First-principles data

Mg5Rh2Zn5 in C2/m; r²SCAN; ρλ product along the least favorable axis: 24.0 ×10⁻¹⁶ Ω m²
Au1 Ru1 Y2 in P4/mmm; r²SCAN; ρλ product along the least favorable axis: 13.5 ×10⁻¹⁶ Ω m²
Cu4Zn in I4/m; r²SCAN; ρλ product along the least favorable axis: 6.82 ×10⁻¹⁶ Ω m²
Mg3 N6 Sc2 Ta1 in C2/m; r²SCAN; ρλ product along the least favorable axis: 28.9 ×10⁻¹⁶ Ω m²
Mn3TiSe6 in R3; r²SCAN; ρλ product along the least favorable axis: 54.6 ×10⁻¹⁶ Ω m²; current spin polarization: 100 %
Ir2VIn in P4/mmm; r²SCAN; ρλ product along the least favorable axis: 16.5 ×10⁻¹⁶ Ω m²
Ca1 In3 Rh4 in P4/mmm; r²SCAN; ρλ product along the least favorable axis: 30.4 ×10⁻¹⁶ Ω m²
Ru3 Zr5 in P4/mmm; r²SCAN; ρλ product along the least favorable axis: 50.9 ×10⁻¹⁶ Ω m²
Au1 Pr1 Sn1 in P6$_{3}$mc; r²SCAN; ρλ product along the least favorable axis: 161 ×10⁻¹⁶ Ω m²
AcAg2F6 in C2/m; r²SCAN; ρλ product along the least favorable axis: 114 ×10⁻¹⁶ Ω m²; current spin polarization: -100 %
Mg1 Rh1 Sr1 in I4/mmm; r²SCAN; ρλ product along the least favorable axis: 36.1 ×10⁻¹⁶ Ω m²
V3C2 in R-3c; r²SCAN; ρλ product along the least favorable axis: 16.4 ×10⁻¹⁶ Ω m²
Y2Zr4Ga3N3 in C2/c; r²SCAN; ρλ product along the least favorable axis: 71.9 ×10⁻¹⁶ Ω m²
La4 Ni1 Zn1 in P2$_{1}$/m; r²SCAN; ρλ product along the least favorable axis: 24.9 ×10⁻¹⁶ Ω m²; current spin polarization: 1 %
Ir4 La2 Sb1 Sn3 in P$\bar{4}$m2; r²SCAN; ρλ product along the least favorable axis: 123 ×10⁻¹⁶ Ω m²
Ce3 Ni4 Si4 in Immm; r²SCAN; ρλ product along the least favorable axis: 40.7 ×10⁻¹⁶ Ω m²
Mg2AgAu in P4/mmm; r²SCAN; ρλ product along the least favorable axis: 10.3 ×10⁻¹⁶ Ω m²
GaZrS in P4/nmm; r²SCAN; ρλ product along the least favorable axis: 138 ×10⁻¹⁶ Ω m²
Sc5Mg2RhPt2 in P4/mbm; r²SCAN; ρλ product along the least favorable axis: 28.6 ×10⁻¹⁶ Ω m²
Sr1 Zn12 in I4/mmm; r²SCAN; ρλ product along the least favorable axis: 17.9 ×10⁻¹⁶ Ω m²
Ge1 In7 Sr2 in P$\bar{4}$m2; r²SCAN; ρλ product along the least favorable axis: 138 ×10⁻¹⁶ Ω m²
Ba3Ir2Ga3 in Cmcm; r²SCAN; ρλ product along the least favorable axis: 77.4 ×10⁻¹⁶ Ω m²
Mg1 Pt2 Sn2 in C2/m; r²SCAN; ρλ product along the least favorable axis: 32.4 ×10⁻¹⁶ Ω m²
Cu3 Pd2 Pt1 in Cmmm; r²SCAN; ρλ product along the least favorable axis: 11.4 ×10⁻¹⁶ Ω m²
La1 Pd4 Rh1 in Cmmm; r²SCAN; ρλ product along the least favorable axis: 16.8 ×10⁻¹⁶ Ω m²
Al2 Ba5 Si7 in C2/m; r²SCAN; ρλ product along the least favorable axis: 112 ×10⁻¹⁶ Ω m²
Ca3 Ga8 In3 in Immm; r²SCAN; ρλ product along the least favorable axis: 26.5 ×10⁻¹⁶ Ω m²
Au2 Ba1 Ca4 in P2$_{1}$/m; r²SCAN; ρλ product along the least favorable axis: 31.7 ×10⁻¹⁶ Ω m²
La1 Rh2 Zr1 in P4/mmm; r²SCAN; ρλ product along the least favorable axis: 12.7 ×10⁻¹⁶ Ω m²
Ca2 Ga2 Rh1 in C2/m; r²SCAN; ρλ product along the least favorable axis: 54.7 ×10⁻¹⁶ Ω m²
Fe1 Sn6 Y2 in Cmmm; r²SCAN; ρλ product along the least favorable axis: 48.7 ×10⁻¹⁶ Ω m²
In1 Mg2 Pd3 in P$\bar{3}$m1; r²SCAN; ρλ product along the least favorable axis: 9.55 ×10⁻¹⁶ Ω m²